Computed values

| Crystal | Space group | Case | Method | Calculated bandgap [eV] | lab value |
|---|---|---|---|---|---|
| rhombohedral Zr2Nb3C2N3 | R3m | under an applied pressure of 3 GPa | r2SCAN+rVV10 | 0.00 | - |
| KNbO3 | Pm-3m | +2.4% uniaxial strain along [111], other dimensions held | DFT (r2SCAN) | 1.84 | - |
| tetragonal Li3AsO4 | I4/mmm | same cell size and shape as Li3TaO4 | hybrid DFT (HSE06) | 3.12 | - |
| trigonal Co-Au-Tl compound CoAuTl3 | P3m1 | - | DFT (PBEsol) | 0.00 | - |
| ZrS2 | P63mc | - | LAK | 1.29 | ZrS2 (1T, P-3m1): band gap 1.68 eV |
| cubic Mn-Pt-Al-Sn compound MnPtAlSn | F-43m | same cell size and shape as MnNiAlSn | DFT (PBEsol) | 0.00 | - |
| wurtzite ZnO | - | - | PBE0 | 3.15 | band gap 3.2 eV (300 K) |
| MgZnSi2O6 | C2/c | - | hybrid DFT (HSE06) | 5.98 | - |